unmodified RuAl (110) surface, ordered monolayer of the alcohol C8H18O (R-OH → RO* + ½ H2, R = octyl), 2-molecule cell, 3.19 molecules/nm² / BEEF-vdW on rev-vdW-DF2 geometries (remark: this kind of calculation missed its lab check; r2SCAN+rVV10's magnetism here may be an artefact; such changes were mostly too negative) / change in work function on coating -1.46 eV
(2×1)-reconstructed Si₀.₅Ge₀.₅(100) surface with each dimer atom capped by a single H, loss peak (mostly the Ge-H stretch of GeH bonded to three Si) in the infrared difference spectrum (after less before, reacting groups only, field normal to the surface, 20 cm-1 line width) of the step Si-H* + Hf(NEtMe)4 → Si-Hf(NEtMe)3* + HNEtMe, 1.2 nm² supercell / r²SCAN+rVV10 (remark: one random arrangement of the alloy; the product may have lower forms) / harmonic wavenumber 2067 cm-1